According to PBE, t-hafnia has a computed band gap E_g of 4.68 eV. In the lab, HfO2 (phase not stated) shows a band gap of 5.8 eV.